We ran PBE+U on Ca5Fe2V3O14 [P1] and found that its magnetic moment is 0.0 μB/atom. When Mn3PO7 [R3m, #160] is calculated with PBE+U, the magnetic moment is 1.1 μB/atom. When a sheet of VSe2 is calculated with DFT (PBEsol), the magnetic moment is 0.1 μB/atom. We ran TPSS on half-Heusler IrMnSb [F-43m] and found that its magnetic moment is 1.0 μB/atom. In the lab, IrMnSb (F-43m) shows a saturation moment per atom of 1.27 μB (C1_b half-Heusler). When FePd [P63/mmc, #194] (biaxial ε_∥ = -2%, (0001) plane) is calculated with DFT (PBEsol), the magnetic moment is 1.6 μB/atom. In the lab, unstrained FePd (disordered fcc, Fm-3m) shows a saturation moment per atom of 1.5 μB (298 K, atomically disordered). We ran LDA+U on LiCdCoF6 [P-31c, #163] (AFM, alternating (0001) planes) and found that its magnetic moment is 0.0 μB/atom. When Co12Zn2Sb3P4 [P-6, #174] is calculated with DFT (PBE), the magnetic moment is 0.1 μB/atom. When Mg2MnZnO4 [P4mm, #99] is calculated with DFT (PBE) (remark: not the ground state), the magnetic moment is 0.6 μB/atom. We ran PW91 on L12 PtNi3 and found that its magnetic moment is 0.6 μB/atom. Experimentally, PtNi3 (Pm-3m) has a saturation moment per atom of 0.38 μB (Cu3Au type (L1_2), ordered, annealed, ordered; extrapolated to 0 K). We ran DFT (PBE) on RuCoAl [I4mm] and found that its magnetic moment is 0.7 μB/atom. We ran DFT (PBEsol) on Fe3Si [Fm-3m] (at 10 GPa) and found that its magnetic moment is 1.1 μB/atom. In the lab, Fe3Si (D0_3, Fm-3m) at ambient pressure shows a saturation moment per atom of 1.15 μB (polycrystal, 300 K, MPMS magnetometry). We ran DFT (PBEsol) on Mo2IrCo [P3m1, #156] (biaxial ε_∥ = +0.5%, (0001) plane) and found that its magnetic moment is 0.2 μB/atom. When Ca2V3Ag2O10 [I4/mmm, #139] is calculated with DFT (r2SCAN), the magnetic moment is 0.0 μB/atom. When AlBiFe2O6 [R3, #146] is calculated with mBJ, the magnetic moment is 0.0 μB/atom. We ran PBE+U on Ag2MnOF4 [Cmcm, #63] and found that its magnetic moment is 0.5 μB/atom. When GdPt3B [P6/mmm, #191] is calculated with PBE+U, the magnetic moment is 1.4 μB/atom. When HfV3Mn12 [Pmm2, #25] is calculated with DFT (PBE), the magnetic moment is 0.5 μB/atom. We ran DFT (PBEsol) on O3-NaVS2 [R-3m] (remark: not the ground state) and found that its magnetic moment is 0.5 μB/atom. We ran LAK on TiCo2Al2 [I4/mmm, #139] and found that its magnetic moment is 0.7 μB/atom. We ran r2SCAN+rVV10 on HfMn [P-6m2, #187] and found that its magnetic moment is 0.0 μB/atom. We ran r2SCAN+rVV10 on Fe4SeTe3 [P4mm, #99] and found that its magnetic moment is 1.2 μB/atom. When CrFeAs2 [P-3m1, #164] (biaxial ε_∥ = +1.5%, (0001) plane) is calculated with WC, the magnetic moment is 0.6 μB/atom. When FePtPdNi [Pmmm, #47] (biaxial ε_∥ = -1.5%, (010) plane) is calculated with DFT-LDA, the magnetic moment is 1.1 μB/atom. We ran DFT (PBEsol) on Cu2Co3Ni3 [R-3m] (at 10 GPa) and found that its magnetic moment is 0.8 μB/atom.